r2SCAN gives the Rh_Zr defect in Zr2ON2 (C2/m) a full width at half maximum of the defect emission at 300 K of 0.48 eV and a Huang-Rhys factor of the defect of 9.6.